First-principles data

silica (SiO$_2$) in C2/m | r2SCAN+U+rVV10 | net magnetic moment 0.0 μB/atom
NaGeB$_3$ in Pnnm | DFT (r2SCAN) | net magnetic moment 0.0 μB/atom
Zn2TeSe in P-4m2 | r2SCAN+rVV10 | bulk modulus 59 GPa
Sb2OSeS in #11 | HSE06+D3 | net magnetic moment 0.0 μB/atom